Simulation summary

r2SCAN predicts that hexagonal MgGa9Al2 [P6/mmm] has a theoretical electronic band gap of 0.0 eV. r2SCAN+rVV10 gives Cs2LiPuI6 [C2/m] a ΔH_f of -1.6 eV atom⁻¹.